First-principles data

PBE+D3 gives rutile zinc fluoride (uniaxial strain ∥ [001]: +3%, transverse dimensions constant) a total energy per atom referenced to zero strain of 5.531 meV atom⁻¹ and a longitudinal stress in uniaxial tension (+) or compression (−) of 5.127 GPa.

PBEsol gives SnSi2Ge3 in #44 ((001) biaxial strain, ε = -2.4%) a total energy per atom referenced to zero strain of 11.44 meV atom⁻¹ and an avg. in-plane stress (+ = tension) of -3.296 GPa.

GFN1-xTB (tight binding) gives anti-rutile dititanium nitride (-3% strain applied along the [100] axis) a total energy per atom referenced to zero strain of -88.86 meV atom⁻¹ and a longitudinal stress in uniaxial tension (+) or compression (−) of 4.560 GPa.

rev-vdW-DF2 predicts that carbon in #166 (biaxially strained by -3% in the (0001) plane, cell otherwise fixed) has a total energy per atom referenced to zero strain of 66.59 meV atom⁻¹ and an avg. in-plane stress (+ = tension) of -42.03 GPa.

PET-OMAD-S (machine-learned potential) gives Na2MgGeO4 in C2/m (+3% biaxial strain in the (001) plane) a total energy per atom referenced to zero strain of 13.04 meV atom⁻¹ and an avg. in-plane stress (+ = tension) of 6.293 GPa.

PBE gives ZnAl6SnN8 in #6 (uniaxial strain ∥ [010]: -4.5%, transverse dimensions constant) (remark: doubtful) a total energy per atom referenced to zero strain of 25.25 meV atom⁻¹.

r2SCAN gives Pb3Se2Te in #164 ((0001) biaxial strain, ε = +0.75%) a total energy per atom referenced to zero strain of 0.735 meV atom⁻¹ and an avg. in-plane stress (+ = tension) of 0.527 GPa.

PET-OMat-S (machine-learned potential) gives CdZn2S3 in #119 ((001) biaxial strain, ε = -2%) a total energy per atom referenced to zero strain of 4.221 meV atom⁻¹ and an avg. in-plane stress (+ = tension) of -1.554 GPa.

rigid-ion Morse (force field) gives GeSi2O6 in #5 (+0.5% strain applied along the [010] axis) a total energy per atom referenced to zero strain of 0.069 meV atom⁻¹ and a longitudinal stress in uniaxial tension (+) or compression (−) of 0.320 GPa.

PBEsol predicts that gamma-copper(I) chloride (biaxially strained by +1.5% in the (110) plane, cell otherwise fixed) has a total energy per atom referenced to zero strain of 3.111 meV atom⁻¹ and an avg. in-plane stress (+ = tension) of 1.748 GPa.

PBE gives a 2D sheet of lead(II) oxide (uniaxial strain of +1.5% in the sheet plane, transverse to the shortest primitive vector) a total energy per atom referenced to zero strain of -0.005 meV atom⁻¹ and a uniaxial stress as force per unit width (positive for tension) of -0.004 N/m.

LDA predicts that hexagonal gallium(II) sulfide (biaxially strained by -2.25% in the (0001) plane, cell otherwise fixed) has a total energy per atom referenced to zero strain of 10.96 meV atom⁻¹ and an avg. in-plane stress (+ = tension) of -3.966 GPa.

PET-OMAD-S (machine-learned potential) predicts that rhodium germanide in #62 (+1.6% strain applied along the [100] axis) has a total energy per atom referenced to zero strain of 1.798 meV atom⁻¹ and a longitudinal stress in uniaxial tension (+) or compression (−) of 2.546 GPa.

PET-OMAD-S (machine-learned potential) predicts that cadmium metastannate in #12 ((001) biaxial strain, ε = -3%) has a total energy per atom referenced to zero strain of 11.24 meV atom⁻¹ and an avg. in-plane stress (+ = tension) of -4.733 GPa.

PET-OMat-S (machine-learned potential) gives MoSiC2 in P3m1 (+2.4% biaxial strain in the (10-10) plane, other dimensions held) a total energy per atom referenced to zero strain of 20.25 meV atom⁻¹ and an avg. in-plane stress (+ = tension) of 11.18 GPa.

SevenNet-l3i5 (machine-learned potential) gives cubic perovskite strontium titanate (-1.5% strain applied along the [111] axis) a total energy per atom referenced to zero strain of 2.173 meV atom⁻¹ and a longitudinal stress in uniaxial tension (+) or compression (−) of -3.796 GPa.

PBE+D3(BJ) gives Al3PAs2 in P3m1 (+0.5% biaxial strain in the (0001) plane) a total energy per atom referenced to zero strain of 0.587 meV atom⁻¹ and an avg. in-plane stress (+ = tension) of 0.848 GPa.

EAM (force field) gives Al2Au in #140 ((110) biaxial strain, ε = +0.75%) a total energy per atom referenced to zero strain of 0.272 meV atom⁻¹ and an avg. in-plane stress (+ = tension) of 0.297 GPa.

PET-MAD-S 1.6 (machine-learned potential) predicts that K2TaNbO6 in #6 ((001) biaxial strain, ε = -2.25%) has a total energy per atom referenced to zero strain of 9.875 meV atom⁻¹ and an avg. in-plane stress (+ = tension) of -5.788 GPa.

PBE predicts that In4GaAs2Sb3 in #160 ((001) biaxial strain, ε = +1%) has a total energy per atom referenced to zero strain of 1.530 meV atom⁻¹ and an avg. in-plane stress (+ = tension) of 0.794 GPa.

r2SCAN gives In2GaYN4 in #6 (uniaxial strain ∥ [001]: +2%, transverse dimensions constant) a total energy per atom referenced to zero strain of 4.104 meV atom⁻¹ and a longitudinal stress in uniaxial tension (+) or compression (−) of 4.564 GPa.

MACE-MPA-0 (machine-learned potential) predicts that AlPO4 in I-4 (-0.75% biaxial strain in the (001) plane) has a total energy per atom referenced to zero strain of 0.232 meV atom⁻¹ and an avg. in-plane stress (+ = tension) of -0.304 GPa.

PBE gives Li2ZrMoO6 in #146 (sheared by +3% between the [11-20] and [0001] axes) a total energy per atom referenced to zero strain of 1.570 meV atom⁻¹ and a shearing stress of 1.540 GPa.

PET-OMat-S (machine-learned potential) gives cubic cesium lead bromide in #221 ((111) biaxial strain, ε = +1.5%) a total energy per atom referenced to zero strain of 1.104 meV atom⁻¹ and an avg. in-plane stress (+ = tension) of 0.273 GPa.

PBEsol predicts that HfGeW2O10 in Pmm2 (-2% biaxial strain in the (001) plane) (remark: doubtful) has a total energy per atom referenced to zero strain of 15.14 meV atom⁻¹.

CHGNet 0.3.0 (machine-learned potential) predicts that chromium tantalate in #109 ((110) biaxial strain, ε = +1.6%) has a total energy per atom referenced to zero strain of 3.511 meV atom⁻¹ and an avg. in-plane stress (+ = tension) of 3.191 GPa.

GFN1-xTB (tight binding) gives boron arsenide in #194 (uniaxial strain ∥ [11-20]: +4.5%, transverse dimensions constant) a total energy per atom referenced to zero strain of 38.69 meV atom⁻¹ and a longitudinal stress in uniaxial tension (+) or compression (−) of 15.09 GPa.

SevenNet-0 (machine-learned potential) predicts that WMoO5 in #38 ((001) biaxial strain, ε = +2.4%) has a total energy per atom referenced to zero strain of 17.91 meV atom⁻¹ and an avg. in-plane stress (+ = tension) of 8.141 GPa.

PBE predicts that gamma-Li3AsO4 in Pnma (+1.5% biaxial strain in the (001) plane) has a total energy per atom referenced to zero strain of 1.656 meV atom⁻¹ and an avg. in-plane stress (+ = tension) of 1.905 GPa.

PBEsol predicts that In2PAs in #115 ((001) biaxial strain, ε = -1.2%) has a total energy per atom referenced to zero strain of 2.027 meV atom⁻¹ and an avg. in-plane stress (+ = tension) of -1.020 GPa.

EAM (force field) gives WMo in #65 ((001) biaxial strain, ε = -4.5%) a total energy per atom referenced to zero strain of 116.2 meV atom⁻¹ and an avg. in-plane stress (+ = tension) of -28.14 GPa.

PET-OMat-S (machine-learned potential) gives RuCoIrPtSi8 in #25 ((001) biaxial strain, ε = -2.4%) a total energy per atom referenced to zero strain of 10.53 meV atom⁻¹ and an avg. in-plane stress (+ = tension) of -4.548 GPa.